Simulation summary

[SevenNet-l3i5 (machine-learned potential)] rhombohedral Al₄C₃, (112̄0) plane strained biaxially by +3.6%, remaining dimensions unchanged: lowest optical phonon at the zone centre (negative if imaginary) = 170.2 cm⁻¹
[DFT-PBE] Sc₂GaN₃ (space group Immm, orthorhombic): lowest optical phonon at the zone centre (negative if imaginary) = 74.44 cm⁻¹, mean electronic relative permittivity = 9.854, long-wavelength refractive index (mean over directions) = 3.139
[DFT-r2SCAN] fluorite-type CoSi₂, (001) biaxial strain, ε = +0.8%: lowest optical phonon at the zone centre (negative if imaginary) = 329.2 cm⁻¹
[PET-OMat-S (machine-learned potential)] Si₂CGe (space group P3m1, trigonal): lowest optical phonon at the zone centre (negative if imaginary) = 133.7 cm⁻¹